Simulation summary

wurtzite gallium nitride [P63mc, hexagonal], complex of an As-for-N substitution and a Ga vacancy, net spin 1 μB at charge 0 and 0 μB at charge -1
functional: r²SCAN
remark: the same atoms are lower as another defect; it has rearranged away from the named sites; one charge is never the lowest (negative U)
mass-weighted displacement ΔQ between charge states 0 and -1: 10.73 amu^½ Å
maximum atomic displacement between charge states 0 and -1: 0.98 angstrom

4H-silicon carbide, Hg-for-Si substitution, on the hexagonal site of Si, net spin 2 μB at charge 0 and 1 μB at charge -1
functional: HISS
mass-weighted displacement ΔQ between charge states 0 and -1: 1.38 amu^½ Å
maximum atomic displacement between charge states 0 and -1: 0.08 angstrom